Simulation summary

LiBeAs (No. 186)
functional: BEEF-vdW
remark: doubtful: the result may have an error that comes from the set-up or the analysis
elastic modulus C11: 72.22 GPa
elastic modulus C12: 126.3 GPa

ordered Na0.5Rb0.5Te0.5Se0.5 (No. 156)
functional: GGA-PBEsol
remark: doubtful: the cell is unstable against strain in DFT
elastic modulus C11: 20.53 GPa
elastic modulus C12: 21.94 GPa
elastic modulus C13: -3.84 GPa
elastic modulus C33: 51.76 GPa
elastic modulus C44: -40.61 GPa

Rb2MgSnSe4 (No. 82)
functional: PET-OMAD-S (machine-learned potential)
remark: doubtful: the cell is unstable against strain in DFT
elastic modulus C11: 49.88 GPa
elastic modulus C12: 18.83 GPa
elastic modulus C13: 13.76 GPa
elastic modulus C33: 18.50 GPa
elastic modulus C44: 7.64 GPa

MgTlP (No. 129)
functional: GGA-PBEsol
remark: doubtful: the cell is unstable against strain in DFT
elastic modulus C11: 77.34 GPa
elastic modulus C12: 31.65 GPa
elastic modulus C13: 31.21 GPa
elastic modulus C33: 59.01 GPa
elastic modulus C44: -5.08 GPa

Pb2MnTeO6 (No. 225)
functional: vdW-DF2
remark: not the ground state; doubtful
elastic modulus C11: 212.9 GPa
elastic modulus C12: 91.32 GPa
elastic modulus C44: -88.75 GPa

PdO2 (No. 205)
functional: GGA-PBEsol
remark: doubtful: the cell is unstable against strain in DFT
elastic modulus C11: 110.6 GPa
elastic modulus C12: 179.0 GPa
elastic modulus C44: 22.99 GPa

AgAlSe2 (No. 84)
functional: PET-OMAD-S (machine-learned potential)
elastic modulus C11: 17.93 GPa
elastic modulus C12: 4.99 GPa
elastic modulus C13: 4.61 GPa
elastic modulus C33: 43.95 GPa
elastic modulus C44: 0.22 GPa

AgRhSe2 (No. 160)
functional: PET-OMAD-S (machine-learned potential)
elastic modulus C11: 114.4 GPa
elastic modulus C12: 69.37 GPa
elastic modulus C13: 77.81 GPa
elastic modulus C33: 104.3 GPa
elastic modulus C44: -17.01 GPa

NbCu4 (I4/m)
functional: PET-OMat-S (machine-learned potential)
elastic modulus C11: 189.3 GPa
elastic modulus C12: 129.1 GPa
elastic modulus C13: 121.4 GPa
elastic modulus C33: 194.3 GPa
elastic modulus C44: 34.73 GPa

Ca3PtO4 (I4/mmm)
functional: SOGGA11
elastic modulus C11: 265.1 GPa
elastic modulus C12: 119.0 GPa
elastic modulus C13: 2.73 GPa
elastic modulus C33: 136.7 GPa
elastic modulus C44: -239.0 GPa

Nb3Zn (No. 221)
functional: HSE
remark: doubtful: the cell is unstable against strain in DFT
elastic modulus C11: 33.15 GPa
elastic modulus C12: 228.1 GPa
elastic modulus C44: 17.38 GPa

PtGaAgZn (No. 99)
functional: PET-MAD-S 1.6 (machine-learned potential)
elastic modulus C11: 158.6 GPa
elastic modulus C12: 55.95 GPa
elastic modulus C13: 75.52 GPa
elastic modulus C33: 120.5 GPa
elastic modulus C44: -8.26 GPa

HfRhIrSn (F-43m)
functional: SevenNet-0 (machine-learned potential)
remark: doubtful: the cell is unstable against strain in DFT
elastic modulus C11: 159.3 GPa
elastic modulus C12: 192.2 GPa
elastic modulus C44: 34.24 GPa

SrMg2PAs (I4mm)
functional: PET-OMAD-S (machine-learned potential)
elastic modulus C11: 113.5 GPa
elastic modulus C12: 14.22 GPa
elastic modulus C13: 13.36 GPa
elastic modulus C33: 89.14 GPa
elastic modulus C44: -1.57 GPa

Tl2CuSbS4 (I-42m)
functional: PET-OMAD-S (machine-learned potential)
remark: doubtful: the cell is unstable against strain in DFT
elastic modulus C11: 34.88 GPa
elastic modulus C12: 33.76 GPa
elastic modulus C13: 32.71 GPa
elastic modulus C33: 87.71 GPa
elastic modulus C44: -24.58 GPa

Ag3TeF (R3)
functional: PBEsol+D3
remark: doubtful: it relaxed to a cell whose proportions differ from the given one's by over 8%
elastic modulus C11: 103.7 GPa
elastic modulus C12: 92.99 GPa
elastic modulus C13: 48.18 GPa
elastic modulus C33: 88.38 GPa
elastic modulus C44: 8.23 GPa

Nb2Ag (No. 140)
functional: PET-OMat-S (machine-learned potential)
elastic modulus C11: 195.0 GPa
elastic modulus C12: 142.8 GPa
elastic modulus C13: 123.7 GPa
elastic modulus C33: 209.7 GPa
elastic modulus C44: 15.89 GPa

CaPt2BP (No. 107)
functional: PET-OMat-S (machine-learned potential)
remark: doubtful: the cell is unstable against strain in DFT
elastic modulus C11: 89.76 GPa
elastic modulus C12: 234.7 GPa
elastic modulus C13: 116.7 GPa
elastic modulus C33: 223.5 GPa
elastic modulus C44: 65.77 GPa

Pd2CuAl3 (No. 164)
functional: EAM (force field)
elastic modulus C11: 94.78 GPa
elastic modulus C12: 66.88 GPa
elastic modulus C13: 49.64 GPa
elastic modulus C33: 139.3 GPa
elastic modulus C44: -5.04 GPa

scheelite LuNbO4 (No. 88)
functional: GGA-PBEsol
remark: doubtful: the cell is unstable against strain in DFT
elastic modulus C11: 281.5 GPa
elastic modulus C12: 133.0 GPa
elastic modulus C13: 73.08 GPa
elastic modulus C33: 227.3 GPa
elastic modulus C44: 33.44 GPa

Zn8Al (No. 139)
functional: SevenNet-l3i5 (machine-learned potential)
elastic modulus C11: 79.26 GPa
elastic modulus C12: 84.18 GPa
elastic modulus C13: 66.17 GPa
elastic modulus C33: 98.09 GPa
elastic modulus C44: -1.93 GPa

Pt6In2N (No. 225)
functional: HSE
remark: doubtful: the cell is unstable against strain in DFT
elastic modulus C11: 232.2 GPa
elastic modulus C12: 194.4 GPa
elastic modulus C44: -1.66 GPa

YScNb2Ge2 (No. 99)
functional: GGA-PBEsol
remark: doubtful: the cell is unstable against strain in DFT
elastic modulus C11: 111.9 GPa
elastic modulus C12: 157.7 GPa
elastic modulus C13: 70.65 GPa
elastic modulus C33: 207.6 GPa
elastic modulus C44: 62.79 GPa

RbLi2As (No. 225)
functional: vdW-DF3-opt1
remark: doubtful: the cell is unstable against strain in DFT
elastic modulus C11: 72.59 GPa
elastic modulus C12: 7.50 GPa
elastic modulus C44: -9.83 GPa

MoHgInF6 (No. 149)
functional: PET-OMat-S (machine-learned potential)
elastic modulus C11: -33.38 GPa
elastic modulus C12: 60.24 GPa
elastic modulus C13: 1.09 GPa
elastic modulus C33: 12.86 GPa
elastic modulus C44: 0.00 GPa

Mg2AsH (No. 166)
functional: DFT-LDA
remark: doubtful: the cell is unstable against strain in DFT
elastic modulus C11: 86.80 GPa
elastic modulus C12: 66.34 GPa
elastic modulus C13: 56.13 GPa
elastic modulus C33: 69.19 GPa
elastic modulus C44: 64.00 GPa

SbTaO4 (No. 88)
functional: GGA-PBEsol
remark: doubtful: the cell is unstable against strain in DFT
elastic modulus C11: 139.0 GPa
elastic modulus C12: 215.4 GPa
elastic modulus C13: 59.24 GPa
elastic modulus C33: 167.8 GPa
elastic modulus C44: -62.55 GPa

BaNiIn (No. 194)
functional: MACE-MPA-0 (machine-learned potential)
elastic modulus C11: 46.92 GPa
elastic modulus C12: 52.96 GPa
elastic modulus C13: 14.17 GPa
elastic modulus C33: 42.63 GPa
elastic modulus C44: 14.06 GPa

Cs3AgMoWO8 (P3m1)
functional: GGA-PBEsol
remark: doubtful: the cell is unstable against strain in DFT
elastic modulus C11: 34.54 GPa
elastic modulus C12: 33.91 GPa
elastic modulus C13: 13.51 GPa
elastic modulus C33: 73.44 GPa
elastic modulus C44: 0.08 GPa

Li2PbGeTe4 (I-42m)
functional: PET-OMat-S (machine-learned potential)
elastic modulus C11: 48.03 GPa
elastic modulus C12: 21.68 GPa
elastic modulus C13: 24.34 GPa
elastic modulus C33: 22.84 GPa
elastic modulus C44: 10.42 GPa

In3TaS4 (No. 217)
functional: DFT-LDA
elastic modulus C11: 64.02 GPa
elastic modulus C12: 14.17 GPa
elastic modulus C44: -1.53 GPa

Zr2Tl (No. 139)
functional: MACE-MPA-0 (machine-learned potential)
elastic modulus C11: 90.68 GPa
elastic modulus C12: 112.1 GPa
elastic modulus C13: 91.63 GPa
elastic modulus C33: 158.3 GPa
elastic modulus C44: 74.10 GPa